1. interfacial Si dangling bond (O₂Si back-bonds) at the Si(110)/SiO2 interface, 1.4 Å into the amorphous SiO2 from interface 1, total charge 0, reaction: Si-H → bare Si + H in a nearby bond: HSE06 + transition-state theory with a kT/h prefactor (remark: one path at one site in one model; the bonds that change differ from those named; a lower spin state wasn't relaxed; this method missed its lab check) base-10 logarithm of the zero-point-corrected forward rate in s⁻¹ at 125 °C -26.9, base-10 logarithm of the zero-point-corrected forward rate in s⁻¹ at 400 °C -10.4, zero-point-corrected log10 of the reverse reaction rate in s⁻¹ at 125 °C 3.5, zero-point-corrected log10 of the reverse reaction rate in s⁻¹ at 400 °C 7.6
2. a regular Zn-O bond near the interface of amorphous HfO2 on amorphous InGaZn4O7, 1.9 Å into the amorphous InGaZn4O7 from interface 2, total charge 0, reaction: Zn-O + H2O → Zn-OH + H-O: r2SCAN+rVV10 + transition-state theory with a kT/h prefactor (remark: one path at one site in one model; not checked against measurements) base-10 logarithm of the zero-point-corrected forward rate in s⁻¹ at 125 °C 2.4, base-10 logarithm of the zero-point-corrected forward rate in s⁻¹ at 400 °C 6.9, zero-point-corrected log10 of the reverse reaction rate in s⁻¹ at 125 °C 8.3, zero-point-corrected log10 of the reverse reaction rate in s⁻¹ at 400 °C 10.4
3. a regular Zn-O bond near the interface of amorphous HfO2 on amorphous InGa3Zn2O8, 0.3 Å into the amorphous HfO2 from interface 1, total charge 0, reaction: Zn-O + H2O → Zn-OH + H-O: HISS + transition-state theory with a kT/h prefactor (remark: one path at one site in one model; an end point may not be fully relaxed; not checked against measurements) base-10 logarithm of the zero-point-corrected forward rate in s⁻¹ at 125 °C -2.2, base-10 logarithm of the zero-point-corrected forward rate in s⁻¹ at 400 °C 4.2
4. O dangling bond (backed by one Si) near the interface of SiO2 on Si0.75Ge0.25(001) strained to Si, 5.3 Å into the amorphous SiO2 from interface 1, total charge 0, reaction: O-H → bare O + H on a nearby anion: HSE06 + transition-state theory with a kT/h prefactor (remark: one path at one site in one model; not checked against measurements) base-10 logarithm of the zero-point-corrected forward rate in s⁻¹ at 125 °C -22.9, base-10 logarithm of the zero-point-corrected forward rate in s⁻¹ at 400 °C -8.1, zero-point-corrected log10 of the reverse reaction rate in s⁻¹ at 125 °C 8.5, zero-point-corrected log10 of the reverse reaction rate in s⁻¹ at 400 °C 10.5
5. regular As-As bond near the Al2O3/As-terminated GaAs(001) interface, 1.0 Å into the GaAs from interface 1, the upper As-terminated (001) face of GaAs against Al2O3, total charge 0, reaction: As-As + H2O → As-OH + H-As: r2SCAN + transition-state theory with a kT/h prefactor (remark: one path at one site in one model; an end point may not be fully relaxed; more than one step, with one saddle converged; not checked against measurements) base-10 logarithm of the zero-point-corrected forward rate in s⁻¹ at 125 °C -6.6, base-10 logarithm of the zero-point-corrected forward rate in s⁻¹ at 400 °C 1.6, zero-point-corrected log10 of the reverse reaction rate in s⁻¹ at 125 °C 8.1, zero-point-corrected log10 of the reverse reaction rate in s⁻¹ at 400 °C 10.3
6. a regular Zn-O bond near the interface of amorphous SiO2 on amorphous InGaZnO4, 0.6 Å into the amorphous SiO2 from interface 1, total charge 0, reaction: Zn-O + H2 → Zn-H + H-O: r2SCAN + transition-state theory with a kT/h prefactor (remark: one path at one site in one model; not checked against measurements) base-10 logarithm of the zero-point-corrected forward rate in s⁻¹ at 125 °C -19.3, base-10 logarithm of the zero-point-corrected forward rate in s⁻¹ at 400 °C -5.9, zero-point-corrected log10 of the reverse reaction rate in s⁻¹ at 125 °C 9.8, zero-point-corrected log10 of the reverse reaction rate in s⁻¹ at 400 °C 11.3
7. DB_Si (back-bonded to 1 Ge + 1 O + 1 Si) in the near-interface region of SiO2/Si0.5Ge0.5(001) with Si0.5Ge0.5 strained in plane to Si, 0.7 Å into the Si0.5Ge0.5 from interface 2, total charge 0, reaction: Si• + H2 → Si-H + H: r2SCAN+rVV10 + transition-state theory with a kT/h prefactor (remark: one path at one site in one model; the released atom ends up bonded, not free; the same calculation in HSE06 missed its lab check) base-10 logarithm of the zero-point-corrected forward rate in s⁻¹ at 125 °C 9.4, base-10 logarithm of the zero-point-corrected forward rate in s⁻¹ at 400 °C 11.1
8. Al2O3/Si(001) interface with a nearby oxygen vacancy, 0.2 Å into the amorphous Al2O3 from interface 1, the upper (001) face of Si against Al2O3, total charge 0, reaction: among the atoms of the O vacancy + H2, a step that breaks Si-Si, Al-O, O-Al, O-Al and H-H and forms Si-H, Si-H, Si-H and Al-H: RPBE + transition-state theory with a kT/h prefactor (remark: one path at one site in one model; a more direct path may be much lower; not checked against measurements) base-10 logarithm of the zero-point-corrected forward rate in s⁻¹ at 125 °C -8.1, base-10 logarithm of the zero-point-corrected forward rate in s⁻¹ at 400 °C 0.7, zero-point-corrected log10 of the reverse reaction rate in s⁻¹ at 125 °C 0.4, zero-point-corrected log10 of the reverse reaction rate in s⁻¹ at 400 °C 5.7
9. regular Al-Sn bond near the interface of amorphous Al2O3 on SnO(001), 0.7 Å into the SnO from interface 1, total charge 0, reaction: Al-Sn + H2O → Al-OH + H-Sn: RPBE + transition-state theory with a kT/h prefactor (remark: one path at one site in one model; an end point may not be fully relaxed; the reactants have a lower arrangement; not checked against measurements) base-10 logarithm of the zero-point-corrected forward rate in s⁻¹ at 125 °C -17.6, base-10 logarithm of the zero-point-corrected forward rate in s⁻¹ at 400 °C -4.9
10. Si dangling orbital (•Si≡Ge2O) in the near-interface region of HfO2/SiO2 on (001)-oriented Si0.75Ge0.25 strained to the Si lattice, 0.4 Å into the Si0.75Ge0.25 from interface 4, the lower (001) face of Si0.75Ge0.25 against SiO2, total charge 0, reaction: Si• + H2O → Si-OH + H: HSE06 + transition-state theory with a kT/h prefactor (remark: one path at one site in one model; the molecule starts bonded to another atom; the released atom ends up bonded, not free; more than one step, with one saddle converged; not checked against measurements) base-10 logarithm of the zero-point-corrected forward rate in s⁻¹ at 125 °C -7.3, base-10 logarithm of the zero-point-corrected forward rate in s⁻¹ at 400 °C 1.2
11. silicon dangling bond with two Si neighbors and one O neighbor, near the interface of a HfO2/SiO2 bilayer on Si(001), 0.6 Å into the Si from interface 1, the upper (001) face of Si against SiO2, total charge 0, reaction: Si-H → bare Si + H on a nearby anion: r2SCAN + transition-state theory with a kT/h prefactor (remark: one path at one site in one model; the same calculation in HSE06 missed its lab check) base-10 logarithm of the zero-point-corrected forward rate in s⁻¹ at 125 °C -30.0, base-10 logarithm of the zero-point-corrected forward rate in s⁻¹ at 400 °C -12.2
12. C dangling bond on a top-layer C_Si antisite back-bonded to three C atoms near the polar-face SiO2/4H-SiC interface (model 4), 0.9 Å into the 4H-SiC from interface 1, the Si face, (0001), of 4H-SiC against SiO2, total charge 0, reaction: C-H + H2O → C-OH + H2: HSE06 + transition-state theory with a kT/h prefactor (remark: one path at one site in one model; not checked against measurements) base-10 logarithm of the zero-point-corrected forward rate in s⁻¹ at 125 °C -45.9, base-10 logarithm of the zero-point-corrected forward rate in s⁻¹ at 400 °C -21.6
13. regular Hf-O bond near the a-HfO2/a-SiO2 interface, 2.1 Å into the amorphous HfO2 from interface 1, total charge 0, reaction: among the atoms of Hf-O + NH3, a step that breaks Hf-O, Hf-O, Hf-O, Hf-O, Hf-O, Hf-O, Hf-O and N-H and forms Hf-O, Hf-N, Hf-O and O-H: r2SCAN + transition-state theory with a kT/h prefactor (remark: one path at one site in one model; a more direct path may be much lower; an end point may not be fully relaxed; more than one step, with one saddle converged; not checked against measurements) base-10 logarithm of the zero-point-corrected forward rate in s⁻¹ at 125 °C -18.9, base-10 logarithm of the zero-point-corrected forward rate in s⁻¹ at 400 °C -5.7
14. normal Si-Si bond near the interface between Si(001) and Si4O5N2, 0.1 Å into the amorphous Si4O5N2 from interface 2, total charge 0, reaction: among the atoms of Si-Si + H2O, a step that breaks Si-Si and O-H and forms Si-H, Si-O and Si-H: HSE06 + transition-state theory with a kT/h prefactor (remark: one path at one site in one model; a more direct path may be much lower; not checked against measurements) base-10 logarithm of the zero-point-corrected forward rate in s⁻¹ at 125 °C -12.1, base-10 logarithm of the zero-point-corrected forward rate in s⁻¹ at 400 °C -1.7, zero-point-corrected log10 of the reverse reaction rate in s⁻¹ at 125 °C 6.2, zero-point-corrected log10 of the reverse reaction rate in s⁻¹ at 400 °C 9.1
15. O vacancy close to the SiO2/GaN interface for the two polar orientations of GaN, 3.0 Å into the amorphous SiO2 from interface 1, the Ga face, (0001), of GaN against SiO2, total charge 0, reaction: Si-Si + H2 → Si-H + H-Si: RPBE + transition-state theory with a kT/h prefactor (remark: one path at one site in one model; may include a change elsewhere in the stack; not checked against measurements) base-10 logarithm of the zero-point-corrected forward rate in s⁻¹ at 125 °C -19.7, base-10 logarithm of the zero-point-corrected forward rate in s⁻¹ at 400 °C -6.1, zero-point-corrected log10 of the reverse reaction rate in s⁻¹ at 125 °C -16.3, zero-point-corrected log10 of the reverse reaction rate in s⁻¹ at 400 °C -4.1
16. As dangling bond (backed by one Al, one Ga and one In) near the interface of Al2O3 on As-terminated In0.5Ga0.5As(001), 1.0 Å into the In0.5Ga0.5As from interface 2, the lower As-terminated (001) face of In0.5Ga0.5As against Al2O3, total charge 0, reaction: As-H → bare As + H in a nearby bond: RPBE + transition-state theory with a kT/h prefactor (remark: one path at one site in one model; the bonds that change differ from those named; not checked against measurements) base-10 logarithm of the zero-point-corrected forward rate in s⁻¹ at 125 °C -2.0, base-10 logarithm of the zero-point-corrected forward rate in s⁻¹ at 400 °C 4.3
17. near-interfacial V_O in an amorphous HfO2/In3GaZn2O8 bilayer, both layers amorphous, 5.1 Å into the amorphous HfO2 from interface 1, total charge +1, reaction: H in the O vacancy → the vacancy + H on a nearby anion: HISS + transition-state theory with a kT/h prefactor (remark: one path at one site in one model; may include a change elsewhere in the stack; not checked against measurements) base-10 logarithm of the zero-point-corrected forward rate in s⁻¹ at 125 °C -22.7, base-10 logarithm of the zero-point-corrected forward rate in s⁻¹ at 400 °C -7.9
18. unsaturated bond on a Ge atom bonded to three other Ge atoms, close to the interface of Al2O3 on Ge(001), 0.7 Å into the Ge from interface 1, the upper (001) face of Ge against Al2O3, total charge +1, reaction: Ge-H + H on an anion → bare Ge + H2: HSE06 + transition-state theory with a kT/h prefactor (remark: one path at one site in one model; an end point may not be fully relaxed; the reactants have a lower arrangement; not checked against measurements) base-10 logarithm of the zero-point-corrected forward rate in s⁻¹ at 125 °C -14.5, base-10 logarithm of the zero-point-corrected forward rate in s⁻¹ at 400 °C -3.1
19. regular O atom near the interface of amorphous SiO2 on β-Ga2O3(-201), 0.4 Å into the amorphous SiO2 from interface 2, total charge +1, reaction: O-H → H on another O, sought towards the channel's middle: HISS + transition-state theory with a kT/h prefactor (remark: one path at one site in one model; not checked against measurements) base-10 logarithm of the zero-point-corrected forward rate in s⁻¹ at 125 °C 5.3, base-10 logarithm of the zero-point-corrected forward rate in s⁻¹ at 400 °C 8.6, zero-point-corrected log10 of the reverse reaction rate in s⁻¹ at 125 °C 10.9, zero-point-corrected log10 of the reverse reaction rate in s⁻¹ at 400 °C 11.9
20. unsaturated bond on a Ge atom bonded to three other Ge atoms, close to the interface of GeO2 on Ge(001), 1.5 Å into the Ge from interface 2, total charge +1, reaction: Ge-H + H in a bond of the channel → bare Ge + H2: r2SCAN + transition-state theory with a kT/h prefactor (remark: one path at one site in one model; the reactants have a lower arrangement; not checked against measurements) base-10 logarithm of the zero-point-corrected forward rate in s⁻¹ at 125 °C 3.5, base-10 logarithm of the zero-point-corrected forward rate in s⁻¹ at 400 °C 7.6
21. oxygen vacancy near the interface between amorphous Al2O3 and ZnO(11-20), 0.5 Å into the ZnO from interface 1, total charge 0, reaction: the O vacancy + H2 → 2 H on its cations: r2SCAN + transition-state theory with a kT/h prefactor (remark: one path at one site in one model; the H2 is bound to the site; not checked against measurements) base-10 logarithm of the zero-point-corrected forward rate in s⁻¹ at 125 °C 5.5, base-10 logarithm of the zero-point-corrected forward rate in s⁻¹ at 400 °C 8.8, zero-point-corrected log10 of the reverse reaction rate in s⁻¹ at 125 °C -3.9, zero-point-corrected log10 of the reverse reaction rate in s⁻¹ at 400 °C 3.2
22. Si2=N• dangling bond near the Si2N2O/Si(001) interface, 4.6 Å into the amorphous Si2N2O from interface 1, total charge 0, reaction: N-H + H′2 → N-H′ + HH′: HISS + transition-state theory with a kT/h prefactor (remark: one path at one site in one model; not checked against measurements) base-10 logarithm of the zero-point-corrected forward rate in s⁻¹ at 125 °C -9.8, base-10 logarithm of the zero-point-corrected forward rate in s⁻¹ at 400 °C -0.3, zero-point-corrected log10 of the reverse reaction rate in s⁻¹ at 125 °C -9.9, zero-point-corrected log10 of the reverse reaction rate in s⁻¹ at 400 °C -0.3
23. near-interfacial V_O in an amorphous HfO2/Al2O3 bilayer, both layers amorphous, 1.9 Å into the amorphous Al2O3 from interface 1, total charge +2, reaction: H in the O vacancy + H on a nearby anion → the vacancy + H2: HSE06 + transition-state theory with a kT/h prefactor (remark: one path at one site in one model; not checked against measurements) base-10 logarithm of the zero-point-corrected forward rate in s⁻¹ at 125 °C 7.4, base-10 logarithm of the zero-point-corrected forward rate in s⁻¹ at 400 °C 9.9
24. an O vacancy near the interface of amorphous HfO2 on amorphous InGaZnO4, 2.4 Å into the amorphous InGaZnO4 from interface 1, total charge +1, reaction: H in the O vacancy → the vacancy + H on a nearby anion: HSE06 + transition-state theory with a kT/h prefactor (remark: one path at one site in one model; not checked against measurements) base-10 logarithm of the zero-point-corrected forward rate in s⁻¹ at 125 °C -1.7, base-10 logarithm of the zero-point-corrected forward rate in s⁻¹ at 400 °C 4.5
25. near-interface Si dangling bond backed by three N, Si3N4 on GaN(1-100), 5.0 Å into the amorphous Si3N4 from interface 2, total charge 0, reaction: Si• + H2 → Si-H + H: LC-ωPBE + transition-state theory with a kT/h prefactor (remark: one path at one site in one model; the bonds that change differ from those named; the released atom ends up bonded, not free; an end point may not be fully relaxed; not checked against measurements) base-10 logarithm of the zero-point-corrected forward rate in s⁻¹ at 125 °C 9.3, base-10 logarithm of the zero-point-corrected forward rate in s⁻¹ at 400 °C 11.0
26. regular B-N bond near the interface of h-BN on monolayer MoS2, 1.8 Å into the h-BN from interface 1, total charge 0, reaction: among the atoms of B-N + H2, a step that breaks H-H and forms B-H and N-H: r2SCAN+rVV10 + transition-state theory with a kT/h prefactor (remark: one path at one site in one model; a more direct path may be much lower; an end point may not be fully relaxed; may include a change elsewhere in the stack; not checked against measurements) base-10 logarithm of the zero-point-corrected forward rate in s⁻¹ at 125 °C -9.8, base-10 logarithm of the zero-point-corrected forward rate in s⁻¹ at 400 °C -0.3, zero-point-corrected log10 of the reverse reaction rate in s⁻¹ at 125 °C 8.3, zero-point-corrected log10 of the reverse reaction rate in s⁻¹ at 400 °C 10.4
27. regular Al-O bond near the a-Al2O3/a-InGaZnO4 interface, 0.3 Å into the amorphous InGaZnO4 from interface 1, total charge 0, reaction: among the atoms of Al-O + H2, a step that breaks In-O, Zn-O, Zn-O and H-H and forms Zn-O, Zn-H, Zn-O and O-H: r2SCAN+rVV10 + transition-state theory with a kT/h prefactor (remark: one path at one site in one model; a more direct path may be much lower; not checked against measurements) base-10 logarithm of the zero-point-corrected forward rate in s⁻¹ at 125 °C -9.3, base-10 logarithm of the zero-point-corrected forward rate in s⁻¹ at 400 °C 0.0, zero-point-corrected log10 of the reverse reaction rate in s⁻¹ at 125 °C 2.6, zero-point-corrected log10 of the reverse reaction rate in s⁻¹ at 400 °C 7.0
28. Si DB backed by three N atoms near the interface of Si3N4 with the polar faces of Al0.25Ga0.75N, 5.1 Å into the amorphous Si3N4 from interface 2, the N face, (000-1), of Al0.25Ga0.75N against Si3N4, total charge 0, reaction: Si• + H2 → Si-H + H: r2SCAN + transition-state theory with a kT/h prefactor (remark: one path at one site in one model; not checked against measurements) base-10 logarithm of the zero-point-corrected forward rate in s⁻¹ at 125 °C 9.5, base-10 logarithm of the zero-point-corrected forward rate in s⁻¹ at 400 °C 11.1
29. a regular Al-O bond near the interface of amorphous Al2O3 on amorphous InGaZn4O7, 0.9 Å into the amorphous Al2O3 from interface 1, total charge 0, reaction: Al-O + H2 → Al-H + H-O: RPBE + transition-state theory with a kT/h prefactor (remark: one path at one site in one model; the reactants have a lower arrangement; not checked against measurements) base-10 logarithm of the zero-point-corrected forward rate in s⁻¹ at 125 °C 2.2, base-10 logarithm of the zero-point-corrected forward rate in s⁻¹ at 400 °C 6.8
30. Si DB with Si_2O backbonding near the HfO2/Si(001) interface, 0.4 Å into the Si from interface 1, the upper (001) face of Si against HfO2, total charge 0, reaction: Si• + H2O → Si-OH + H: RPBE + transition-state theory with a kT/h prefactor (remark: one path at one site in one model; the released atom ends up bonded, not free; not checked against measurements) base-10 logarithm of the zero-point-corrected forward rate in s⁻¹ at 125 °C 0.7, base-10 logarithm of the zero-point-corrected forward rate in s⁻¹ at 400 °C 5.9, zero-point-corrected log10 of the reverse reaction rate in s⁻¹ at 125 °C -5.2, zero-point-corrected log10 of the reverse reaction rate in s⁻¹ at 400 °C 2.5
31. an O vacancy near the interface of amorphous Al2O3 on amorphous InGa3Zn2O8, 5.2 Å into the amorphous Al2O3 from interface 1, total charge +1, reaction: H in the O vacancy → the vacancy + H on a nearby anion: HISS + transition-state theory with a kT/h prefactor (remark: one path at one site in one model; not checked against measurements) base-10 logarithm of the zero-point-corrected forward rate in s⁻¹ at 125 °C -20.1, base-10 logarithm of the zero-point-corrected forward rate in s⁻¹ at 400 °C -6.4
32. Ge-centred dangling bond with Si₂Ge back-bonds near the SiO2/Si0.25Ge0.75(001) interface with Si0.25Ge0.75 at its own relaxed lattice constant, 1.4 Å into the Si0.25Ge0.75 from interface 1, total charge 0, reaction: Ge• + H2 → Ge-H + H: HISS + transition-state theory with a kT/h prefactor (remark: one path at one site in one model; the released atom ends up bonded, not free; the same calculation in HSE06 missed its lab check) base-10 logarithm of the zero-point-corrected forward rate in s⁻¹ at 125 °C -2.7, base-10 logarithm of the zero-point-corrected forward rate in s⁻¹ at 400 °C 3.9, zero-point-corrected log10 of the reverse reaction rate in s⁻¹ at 125 °C 0.6, zero-point-corrected log10 of the reverse reaction rate in s⁻¹ at 400 °C 5.9